First-principles data

At the HSE06 level, orthorhombic ordered Cs0.75Na0.25Te (Immm) shows a calculated electronic band gap of 1.07 eV. According to r2SCAN, rhombohedral ordered ZnS0.75Te0.25 (R3m) (at 6 GPa) has a calculated electronic band gap of 0.87 eV. At the optB88-vdW+SOC level, cubic PdNi3S4 (P-43m) shows a calculated electronic band gap of 0.00 eV. According to HSEsol, orthorhombic NbRuCoAl (Pmmm) has a calculated electronic band gap of 0.00 eV. At the r2SCAN level, Ga3AlN2As2 (P3m1) (on the lattice of In3AlN2As2) shows a calculated electronic band gap of 0.00 eV. According to LDA+U, FeO (P63/mmc) (spins up-up-down) has a calculated electronic band gap of 0.00 eV. According to PBEsol, orthorhombic Ca2CdO3 (Immm) has a calculated electronic band gap of 2.14 eV. According to HSE06+D3(BJ), orthorhombic CTe2 (Pbcn) (at 2 GPa) (remark: doubtful: it relaxed to a cell whose proportions differ from the given one's by over 8%) has a calculated electronic band gap of 0.00 eV. At the HISS level, tetragonal BaRhIrSn2 (P4/nmm) shows a calculated electronic band gap of 0.00 eV. At the HSE06 level, Au2CuGe4 (R-3m) shows a calculated electronic band gap of 0.00 eV. According to PBEsol, CsAuF4 (P4/mmm) has a calculated electronic band gap of 0.00 eV. According to rVV10, CClN (I4mm) has a calculated electronic band gap of 5.10 eV. At the HSE06 level, Sr6LiMgIn4 (C2/m) (-1.5% uniaxial strain along [100]) shows a calculated electronic band gap of 0.00 eV. According to PBEsol+DMFT, tetragonal LiAgCrO4 (I-4) has a calculated electronic band gap of 1.17 eV. According to HSE06+D3, triclinic C5H4N2O3Se2 (P-1) has a calculated electronic band gap of 3.16 eV. According to HSE06, rhombohedral Lu6MoO12 (-1% uniaxial strain along [0001]) has a calculated electronic band gap of 3.36 eV. At the LDA level, orthorhombic Rh2Pd3Pt3 (C222) shows a calculated electronic band gap of 0.00 eV. At the revPBE0 level, monoclinic Rb4CuAgP2 (C2/m) (C2/m order with 100% unlike pairs) shows a calculated electronic band gap of 2.60 eV. At the TASK level, monoclinic ordered Mg0.25Cd0.75Te (Pc) shows a calculated electronic band gap of 2.39 eV. At the HSE06 level, orthorhombic MgTiHgGa (Pmmm) shows a calculated electronic band gap of 0.00 eV. According to PBEsol, tetragonal UFe2P2 (P4/nmm) (+1.5% biaxial strain in the (001) plane) has a calculated electronic band gap of 0.00 eV. At the HISS level, monoclinic Cr3Hf2Ta3C8 (P2/m) shows a calculated electronic band gap of 0.00 eV. At the mTASK level, rhombohedral Au2AgIn2Sn (R3m) (-3.6% biaxial strain in the (0001) plane, other dimensions held) shows a calculated electronic band gap of 0.00 eV. According to HSE06, Ti6Al2PN (C2/m) has a calculated electronic band gap of 0.00 eV.